First-principles data

1. Ta3MoN4 (P-6m2): PBE density 13.43 g cm⁻³, E_hull (compound itself excluded from the hull) 40 meV atom⁻¹, E_coh 7.40 eV/atom, DOS at E_F 0.43 per eV per atom
2. Cs2NbTe4Tl (I-42d): r²SCAN+rVV10 enthalpy of formation -0.8 eV/atom
3. Ba3FeO5 (Ibam): r²SCAN calculated lowest direct bandgap 0.83 eV
4. namansilite (MnNaO6Si2), element: Na: r²SCAN+U average sodium binding energy E_b 3.86 eV/atom, average voltage for full Na extraction 3.86 V, Na-induced volumetric strain with respect to the empty framework 9.0 %, energy of the fully Na-extracted structure relative to competing phases 91 meV atom⁻¹, mean Na extraction potential from full to zero Na content 3.86 V
5. AgAuTe2Se2 (P2/c): HSE06 calculated band gap E_g 0.0 eV
6. BrCs2I5Pd (I4mm): HSE06 calculated lowest direct bandgap 0.52 eV
7. Fe2O4Sr (Cmmm): r²SCAN+U enthalpy of formation -2.0 eV/atom
8. Cs2F6HeSi (I4/mmm): r²SCAN0 calculated band gap E_g 10.0 eV